| formula | space group | system | method | result |
|---|---|---|---|---|
| ZnZr2 | I4/mmm | fixed AuZr2 cell | r2SCAN meta-GGA | electronic density of states near the Fermi level (within about 0.2 eV) 0.906 states/eV per atom; average vF 3.299 10⁵ m/s |
| Ni2In-type Cu2In | - | - | DFT (PBEsol) | electronic density of states near the Fermi level (within about 0.2 eV) 0.181 states/eV per atom |
| Mn2Co3Au3 | P-4m2 | - | PW91 | electronic density of states near the Fermi level (within about 0.2 eV) 0.769 states/eV per atom; spin polarization near the Fermi level -44.04 %; max. atomic spin moment ms 3.596 μB |
| ZnReS4 | P2/m | at 6 GPa | DFT (PBEsol) | electronic density of states near the Fermi level (within about 0.2 eV) 0.446 states/eV per atom |
| IrWO5 | Amm2 | under biaxial strain of +0.8% in the (001) plane | rSCAN | electronic density of states near the Fermi level (within about 0.2 eV) 0.249 states/eV per atom; elastic strain energy 3.058 meV per atom; half-trace of the in-plane stress tensor (compression negative) 4.864 GPa |
| IrRhCo2 | R-3m | sheared by +1.5% between the [0001] and [1-100] axes | DFT (PBEsol) | electronic density of states near the Fermi level (within about 0.2 eV) 1.389 states/eV per atom; average vF 3.567 10⁵ m/s; spin polarization near the Fermi level -17.39 %; max. atomic spin moment ms 1.743 μB; elastic strain energy 1.011 meV per atom; shear component of the stress tensor 1.780 GPa |
| HfTiMo2C4 | C2/m | -2% strain applied along the [010] axis | vdW-DF2 | electronic density of states near the Fermi level (within about 0.2 eV) 0.300 states/eV per atom |
| AgCuPtSn | F-43m | - | DFT-LDA | electronic density of states near the Fermi level (within about 0.2 eV) 0.319 states/eV per atom; average vF 10.22 10⁵ m/s |
| CaTaNb2O6 | Amm2 | - | DFT (PBE) | electronic density of states near the Fermi level (within about 0.2 eV) 0.286 states/eV per atom |
| Bi-V | - | - | DFT (PBE) | electronic density of states near the Fermi level (within about 0.2 eV) 0.677 states/eV per atom; average vF 13.17 10⁵ m/s |
| YNbCoAu | Amm2 | external pressure of 3 GPa | DFT-LDA | electronic density of states near the Fermi level (within about 0.2 eV) 0.530 states/eV per atom; average vF 3.427 10⁵ m/s |
| Cu2NiSn | Pmmn | under biaxial strain of +4.5% in the (001) plane | DFT (PBEsol) | electronic density of states near the Fermi level (within about 0.2 eV) 0.430 states/eV per atom; elastic strain energy 30.05 meV per atom; half-trace of the in-plane stress tensor (compression negative) 7.321 GPa |